formula  case  method  remark  shortest Al(adsorbate)-Mo(surface) bond length [angstrom]
AlH3(NMe3) adsorbed on bare Mo(110)  0.89 intact molecules per nm²  rev-vdW-DF2  at best metastable, as a reacted form is lower in r2SCAN+rVV10  2.59